Simulation summary

| Formula | System | Functional | Remark | Formation energy (against H2O(g) and H2(g)) [eV] | Change in adsorption energy from the clean surface (positive if weaker) [eV] |
|---|---|---|---|---|---|
| O* on Ru(0001) with 2.9 pre-adsorbed C2H5* per nm² | cell cross-section 1.02 nm^2 | r²SCAN+rVV10//rev-vdW-DF2 | the same calculation in rev-vdW-DF2 missed its lab check on clean surfaces; the search may have missed a lower arrangement of the layer | -0.65 | 0.07 |